Calculated properties

Task: estimate the DFT-PBEsol result for C at the (101̄2)[12̄10] symmetric tilt boundary in hexagonal close-packed Ru (number of solute atoms per unit GB area = 1.46 nm⁻²) (remark: the same calculation in r2SCAN missed its lab check).
Answer: segregation energy from its most stable site in bulk Ru (negative if bound) (most stable site) -0.83 eV